Calculated properties

[DFT-PBEsol] MgHfIrZn [F-43m]: elastic Debye temperature = 276.2 K
[SOGGA] CaTa2O6 (calcium metatantalate) [P4/mmm]: bulk modulus = 214 GPa